Calculations on a scandium self-interstitial in GaSc$_{3}$Te$_{6}$ (Cmc2$_{1}$) with r2SCAN+rVV10 with HSE06 band edges (remark: further charges may be stable) yield a no. of unpaired electrons for defect charge +3 of 0.00, a no. of unpaired electrons for defect charge +2 of 1 and a no. of unpaired electrons for defect charge +1 of 0.00.

Calculations on the Ge$_{5}$Te$_{4}$Se(107) surface (I4/mmm) (outermost layer half a layer of Se, subsurface Ge) with r2SCAN+rVV10 yield an electron work function of 4.50 eV.

Calculations on the Cu$_{2}$LuO$_{4}$(101) surface (I4$_{1}$/a) (outermost layer O, subsurface LuO, from the bulk band edges) with r2SCAN meta-GGA yield a valence band maximum below the vacuum level of 5.18 eV.

With r2SCAN+rVV10, we obtain for Pu$_{2}$NBr$_{3}$ (C2/m) a formation enthalpy of -1.88 eV/atom.

With r2SCAN meta-GGA, we obtain for the SnNiY(11-21) surface (P-62m) (outermost layer NiSn, subsurface Y) an electron work function of 4.19 eV.

With r2SCAN meta-GGA, we obtain for the WO$_{3}$(11-26) surface (R-3c) (outermost layer half a layer of O, subsurface half a layer of W, half a layer of O and O) a surface energy averaged over both terminations of 0.39 J m⁻² and a mean surface stress (f$_{xx}$ + f$_{yy}$)/2 (tension positive) of -0.4 N/m.

With r2SCAN with HSE06 band edges, we obtain for Ti on Y's site in orthorhombic Y2TiO5 (Pnma) (site 4c at 0.14 0.25 0.56) a charge-state transition level (2+/+) referenced to the VBM of 0.59 eV, a charge-state transition level (2+/+) under the CBM of 4.60 eV, a charge-state transition level (+/0) referenced to the VBM of 3.75 eV, a charge-state transition level (+/0) under the CBM of 1.43 eV, a charge-state transition level (0/−) referenced to the VBM of 5.12 eV and a charge-state transition level (0/−) under the CBM of 0.07 eV.

With r2SCAN+rVV10 with HSE06 band edges, we obtain for Cl on S's site in 3R-MoS2 (R3m) (site 3a at 0 0 0.42) an emission bandwidth at 300 K for hole capture by a center of charge 0 of 0.18 eV.

With r2SCAN with HSE06 band edges, we obtain for interstitial Sc in SrSc2S4 (Pnma) (remark: further charges may be stable) a no. of unpaired electrons for defect charge +3 of 0.00, a no. of unpaired electrons for defect charge +2 of 1 and a no. of unpaired electrons for defect charge +1 of 2.

With r2SCAN with HSE06 band edges, we obtain for substitutional copper on the zirconium site in ZrO$_{2}$ (Pca2$_{1}$) (remark: further charges may be stable) a no. of unpaired electrons for defect charge +3 of 0.00, a no. of unpaired electrons for defect charge +1 of 2, a no. of unpaired electrons for defect charge -1 of 2, a no. of unpaired electrons for defect charge -2 of 1 and a no. of unpaired electrons for defect charge -3 of 0.00.

With r2SCAN meta-GGA, we obtain for the CoYC(001) surface (P4$_{2}$/mmc) (outermost layer half a layer of CoC, subsurface Y) an electron work function of 4.66 eV.

With r2SCAN meta-GGA, we obtain for the PdCaSi(100) surface (P2$_{1}$/c) (outermost layer CaSi, subsurface Pd) an electron work function of 2.80 eV.

Calculations on the Ni$_{2}$Sc$_{3}$Si$_{4}$(101) surface (Pnma) (outermost layer Sc, subsurface Sc and ScSi and, on the other side, outermost layer Ni, subsurface Si) with r2SCAN meta-GGA yield a surface energy averaged over both terminations of 1.58 J m⁻² and a mean surface stress (f$_{xx}$ + f$_{yy}$)/2 (tension positive) of 0.8 N/m.

With HSE06 hybrid DFT, we obtain for substitutional lithium on the zinc site in Sc$_{2}$ZnS$_{4}$ (Fd-3m) a charge-state transition level (0/−) referenced to the VBM of 0.05 eV and a charge-state transition level (0/−) under the CBM of 1.52 eV.

With HSE06 hybrid DFT, we obtain for the Ge$_{8}$Se$_{7}$S(1-12) surface (P-1) (outermost layer 4 Se, subsurface Se$_{3}$S, from the bulk band edges) an E$_{vac}$ − E$_{CBM}$ of 4.02 eV.

Calculations on the CuDyEuS$_{3}$(100) surface (Pnma) (outermost layer S, subsurface Dy and S) with r2SCAN meta-GGA yield an electron work function of 3.82 eV.

Calculations on the Au$_{2}$PdNiBa$_{8}$(001) surface (P2/m) (outermost layer half a layer of Au, subsurface 2 Ba) with r2SCAN meta-GGA yield an electron work function of 2.85 eV.

With r2SCAN meta-GGA, we obtain for the Cr$_{2}$FeSe$_{4}$(100) surface (C2/m) (outermost layer Cr, subsurface Se) a surface energy σ of 0.70 J m⁻².

Calculations on substitutional nitrogen on the oxygen site in orthorhombic VBiO$_{4}$ (site 8d at 0.15 0.31 0.04) with r2SCAN with HSE06 band edges yield a no. of unpaired electrons for defect charge +3 of 0.00, a no. of unpaired electrons for defect charge +2 of 1, a no. of unpaired electrons for defect charge +1 of 0.00 and a no. of unpaired electrons for defect charge -1 of 0.00.

Calculations on the In$_{2}$AuPdBa(100) surface (P4/nmm) (outermost layer In2AuPdBa, subsurface In2AuPdBa) with r2SCAN meta-GGA yield a half the trace of the surface stress tensor (tensile positive) of 0.5 N/m.

Calculations on a missing hafnium atom in ZrHfO$_{4}$ (P-1) with r2SCAN with HSE06 band edges (remark: further charges may be stable) yield a photoluminescence linewidth at 300 K for recombination of a conduction-band electron with the defect in charge state -3 of 0.73 eV.

With r2SCAN meta-GGA, we obtain for the (001) surface of CrB-type SrSi (Cmcm) (ending in half a plane of SrSi over SrSi) a surface energy σ of 0.72 J m⁻².

Calculations on the (10-12) surface of ScHfAu2Ga2 (P-6m2) (ending in Ga over Ga and ScHf) with r2SCAN meta-GGA yield an electron work function of 4.08 eV.

Calculations on the ZnErAsO(102) surface (P4/nmm) (outermost layer ZnO, subsurface As) with r2SCAN meta-GGA yield an outward relaxation of surface Zn atoms relative to the slab center of -0.17 Å and an outward relaxation of surface O atoms relative to the slab center of -0.12 Å.